First-principles data

Crystal & Symmetry & Method & Result \\
\hline
RbNaThBr$_6$ & P$\bar{3}$1c & HSE06 hybrid DFT & computed E$_{gap}$ 5.73 eV \\
ScTiNi$_4$Ga$_2$ & P$\bar{6}$m2 & r2SCAN meta-GGA & 3d orbital population per Sc atom (occupied states) 1.9; Sc 3d-band center vs. E$_F$ (occupied states) -2.05 eV; 3d orbital population per Ti atom (occupied states) 2.8; Ti 3d-band center vs. E$_F$ (occupied states) -2.02 eV; 3d orbital population per Ni atom (occupied states) 8.8; Ni 3d-band center vs. E$_F$ (occupied states) -2.03 eV \\
SrCaRh$_2$Zn & Imm2 & r2SCAN meta-GGA & ω$_p$ 3.56 eV; square root of the mean-square Fermi velocity 5.10 ×10⁵ m/s; λ × ρ$_0$ 20.9 ×10⁻¹⁶ Ω m²; minimum plasma frequency 2.90 eV; plasma frequency along the direction where it is highest 4.03 eV; product of bulk resistivity and mean free path (ρ$_{0λ}$) along the optimal axis 16.9 ×10⁻¹⁶ Ω m² \\
Nb$_2$CrMn & P4/mmm & r2SCAN meta-GGA & V$_{zz}$(Nb) 0.05 ×10²¹ V/m²; Nb quadrupolar asymmetry parameter η$_Q$ 0.00; absolute value of the nuclear quadrupole coupling constant of niobium 0.397 MHz; maximum niobium nuclear quadrupole resonance (NQR) frequency 0.066 MHz; V$_{zz}$(Cr) 1.15 ×10²¹ V/m²; Cr quadrupolar asymmetry parameter η$_Q$ 0.00 \\
NaOH·H$_2$O & Pbca & r2SCAN+rVV10 & band gap pressure coefficient 125 meV/GPa; computed derivative of the band gap with respect to ln V -3.54 eV; computed change in the smallest direct energy gap per unit volumetric strain -3.70 eV; bulk modulus 28.3 GPa \\
SrAu9Zn3 & C2/m & r2SCAN meta-GGA & shortest Au–Zn distance 2.60 Å; shortest Sr–Au distance 3.24 Å \\
Y4MgSe5 & I4/m & r2SCAN meta-GGA & 4d orbital population per Y atom (occupied states) 2.2; 4p orbital population per Se atom (occupied states) 4.8; Se 4p-band center vs. E$_F$ (occupied states) -5.21 eV \\
La$_5$As$_4$S & Immm & r2SCAN+rVV10 & shortest La–As distance 3.03 Å; shortest La–S distance 3.06 Å \\
SmCuPb & P6$_3$mc & r2SCAN meta-GGA & mean atoms-in-molecules (AIM) charge on Sm 1.47 e; mean atoms-in-molecules (AIM) charge on Cu -0.50 e; mean atoms-in-molecules (AIM) charge on Pb -0.97 e \\
RbKPtC$_2$ & P3m1 & r2SCAN with spin–orbit coupling & bandgap (r2SCAN, SOC included) 0.87 eV \\
IrP2 & P21/c & r2SCAN meta-GGA & compression modulus 208 GPa \\
C$_7$H$_8$BrNO$_2$ & P2$_1$/c & r2SCAN+rVV10 & electron DOS mass m$_{de}$ 3.1 m_0; conduction band effective density of states N$_c$ at 300 K 1.4e+20 per cm³; energy difference between the first and second conduction bands 0.00 eV; effective mass of a hole (m*$_h$) 5.3 m_0; m*$_{DOS}$,h 8.5 m_0; effective valence band density of states (300 K) 6.2e+20 per cm³ \\